formula  system  method  remark  result
O-vacancy defect with NH added, near the a-Al2O3/a-In3GaZn2O8 heterointerface  0.4 Å into the amorphous In3GaZn2O8 from interface 1  HISS  one site in one model; not checked against measurements  BE relative to a free NH radical (positive = bound), charge state +1 initial and final 3.65 eV; BE relative to a free NH radical (positive = bound), charge state 0 initial and final 4.81 eV
an O vacancy with added NH near the interface of amorphous SiO2 on amorphous InGaZnO4 (model 2)  1.7 Å into the amorphous SiO2 from interface 1  HISS  one site in one model; includes a wider rearrangement of the stack; the passivant doesn't stay bonded at the defect; not checked against measurements  E_b vs. free NH radical (E_F = E_VBM of a-InGaZnO4, positive if bound) 4.71 eV; binding energy E_B w.r.t. an isolated NH radical (E_F = (E_C + E_V)/2 in a-InGaZnO4, positive means bound) 4.90 eV
an O vacancy with added NH near the interface of amorphous HfO2 on amorphous In2O3  0.0 Å into the amorphous HfO2 from interface 1  HISS  one site in one model; a lower structure may be missing; the passivant doesn't stay bonded at the defect; includes a wider rearrangement of the stack; its depth differs with its charge; not checked against measurements  E_b vs. free NH radical (E_F = E_VBM of a-In2O3, positive if bound) 6.10 eV; binding energy E_B w.r.t. an isolated NH radical (E_F = (E_C + E_V)/2 in a-In2O3, positive means bound) 3.14 eV
O-vacancy defect with NH added, near the a-HfO2/a-InGa3Zn2O8 heterointerface  0.7 Å into the amorphous InGa3Zn2O8 from interface 1  r2SCAN meta-GGA  one site in one model; a nearby site is lower; a lower state of another sort isn't counted; a lower structure may be missing; not checked against measurements  binding energy of NH relative to the free radical (Fermi energy at the a-InGa3Zn2O8 conduction-band minimum, positive if favourable) 3.65 eV